Nb$_{2}$NiS$_{6}$ [No. 12]; r²SCAN+rVV10; cell volume per atom 19.0 Å3/atom
Ni$_{2}$PtCo$_{2}$ [No. 139]; PBEsol; cell volume per atom 11.5 Å3/atom
Al$_{6}$PSb$_{5}$ [No. 25]; MACE-MPA-0+D3(BJ) (machine-learned potential); cell volume per atom 27.2 Å3/atom
Al$_{2}$MnMo$_{3}$C$_{2}$ [No. 8]; PBEsol; cell volume per atom 12.5 Å3/atom
Sc$_{4}$Pb$_{3}$O$_{9}$ [No. 166]; PBEsol; cell volume per atom 13.7 Å3/atom
Co$_{4}$MoNb [No. 164]; PBEsol; cell volume per atom 11.9 Å3/atom
AlZn$_{2}$CaSi [No. 119]; PET-OMAD-S (machine-learned potential); cell volume per atom 17.9 Å3/atom
Sn$_{3}$In$_{5}$Au$_{4}$ [No. 121]; HSE12s; cell volume per atom 24.3 Å3/atom
Cu$_{7}$Co$_{5}$ [No. 65]; MACE-MPA-0 (machine-learned potential); cell volume per atom 11.5 Å3/atom
Cu$_{3}$Pt$_{3}$Ti$_{2}$ [No. 155]; PET-OMat-S (machine-learned potential); cell volume per atom 14.5 Å3/atom
BiScO$_{4}$ [No. 65]; SCAN; cell volume per atom 12.9 Å3/atom
Y8Co3IrPd2 [Pm]; PET-OMat-S (machine-learned potential); cell volume per atom 22.3 Å3/atom
ZrOHBr [No. 160]; SevenNet-l3i5+D3(BJ) (machine-learned potential) (remark: doubtful: it relaxed to a cell whose proportions differ from the given one's by over 8%); cell volume per atom 14.6 Å3/atom
NbCrMo [Imma]; r²SCAN; cell volume per atom 15.5 Å3/atom
Rh4As4TeSe3 [R3]; HSE06; cell volume per atom 17.9 Å3/atom
CuAsTe$_{3}$ [No. 36]; MACE-MPA-0 (machine-learned potential); cell volume per atom 28.9 Å3/atom